DFT results

Zr₆GaP₂ (space group P-62m)
functional: r²SCAN
cell volume per atom: 19.4 Å³/atom